Calculated properties

Q: What does HSE06 give for strontium tantalum sulfide (Sr17Ta10S42) (space group P1, triclinic)?
A: The theoretical band gap is 2.68 eV.

Task: estimate the HSE06 result for ordered Mg0.5Cd0.5S (space group C2/m, monoclinic).
Answer: theoretical band gap 1.98 eV

Q: What does r2SCAN+rVV10 give for Ta3SeI4Br3 (space group P3m1, trigonal)?
A: The theoretical band gap is 0.94 eV.

Q: What does HSE06 give for barium nickel germanide (BaNiGe) (space group P213, cubic)?
A: The theoretical band gap is 0.00 eV.

Q: What does HSE06 give for CaYbGe2N4 (space group I-4, tetragonal)?
A: The theoretical band gap is 2.05 eV.

Q: What does HSE06 give for Tl4UO2(CO3)3 (space group C2/c)?
A: The theoretical band gap is 3.48 eV.

Task: estimate the r2SCAN result for intermetallic Y3FePt12 (space group P4/mmm, tetragonal).
Answer: theoretical band gap 0.00 eV

Task: estimate the HSE06 result for strontium manganese telluride (Sr2MnTe3) (space group Pnma, orthorhombic).
Answer: theoretical band gap 2.16 eV

Q: What does r2SCAN give for intermetallic Ca8AgSn2 (space group C2/m, monoclinic)?
A: The theoretical band gap is 0.00 eV.

Task: estimate the HSE06 result for intermetallic Co3Rh (space group Pmmn, orthorhombic).
Answer: theoretical band gap 0.00 eV

Q: What does HSE06 give for K2PuSbS4 (space group P2/m, monoclinic)?
A: The theoretical band gap is 1.95 eV.

Q: What does HSE06 give for Yb3SbBr3 (space group Pm-3m, cubic)?
A: The theoretical band gap is 1.39 eV.

Q: What does GW (G0W0@r2SCAN) give for Cd3ZnS4 (space group P-43m)?
A: The theoretical band gap is 2.53 eV.

Q: What does GW (G0W0@r2SCAN) give for T2-MgAl2C2?
A: The theoretical band gap is 2.79 eV.

Task: estimate the HSE06 result for FrCuCmS3 (space group Cmcm, orthorhombic).
Answer: theoretical band gap 0.00 eV

Q: What does HSE06 give for Co2(SO4)3 (space group Pbcn)?
A: The theoretical band gap is 2.53 eV.